First-principles data

[DFT-r2SCAN] rhombohedral Hg2Se2Te3Zn3(11-20) surface (R3m), 8.6 Å film: ionization energy = 5.54 eV
[DFT-HSE06] orthorhombic Ge2Sn(110) surface (Imma), 8.0 Å film, hydrogen-capped: ionization energy = 5.09 eV
[N12-SX] monoclinic Al2Ga3P2Sb3(010) surface (Cm), 8.3 Å film: ionization energy = 5.16 eV
[HSE12] monoclinic Cr2FeSe4(010) surface (C2/m), 9.0 Å film: ionization energy = 5.71 eV
[DFT-HSE06] monoclinic Be2MgSe3(010) surface (Cc), 5.8 Å film: ionization energy = 6.24 eV
[DFT-r2SCAN] hexagonal AuSbYb(10-10) surface (P6_3mc), 8.1 Å film (remark: 4f levels left out): ionization energy = 4.42 eV
[DFT-PBEsol] trigonal Br6GeRbSc(11-20) surface (P312), 14.0 Å film: ionization energy = 6.46 eV
[DFT-HSE06] monoclinic BrCs5H4(100) surface (C2/m), 13.2 Å film: ionization energy = 3.59 eV
[DFT (LDA)] monoclinic ClNaO2(110) surface (C2/c), 12.9 Å film: ionization energy = 4.87 eV
[DFT-r2SCAN] Hf2Pt2S3Se5, substitutional Te impurity at the S site (site 1 of 3) in a sheet, 1 in 9: ionization energy = 5.89 eV
[optB86b-vdW] MgCd4Se2Te3 (R3m), (11-20) surface, 8.9 Å film: ionization energy = 5.65 eV
[DFT-HSE06] Ca2MnI6, sheet: ionization energy = 7.10 eV
[DFT-r2SCAN] Ba2Si (Pnma), (001) surface, 14.9 Å film: ionization energy = 2.02 eV
[DFT (LDA)] antifluorite Mg2Ge (Fm-3m), (111) surface, 7.4 Å film: ionization energy = 3.45 eV
[HSEsol+SOC] tetragonal B2C2Sr(100) surface (P4/mbm), 8.1 Å film: ionization energy = 4.46 eV
[DFT-HSE06] orthorhombic Al4As4GaP(100) surface (Imm2), 6.0 Å film: ionization energy = 5.85 eV